r²SCAN+rVV10 run on otherwise H-terminated Si(001)-(2×1), reaction H2S(g) → SH* + H* (dissociative adsorption) at the two atoms of one dimer (bare Si and bare Si), 2.36 nm² cell finished: S-Si distance at the transition state (a bond that the reaction forms) = 2.38 Å, H-Si distance at the transition state (a bond that the reaction forms) = 2.33 Å, S-H distance at the transition state (a bond that the reaction breaks) = 1.44 Å, lower bound on the transition state's imaginary frequency = 169 cm-1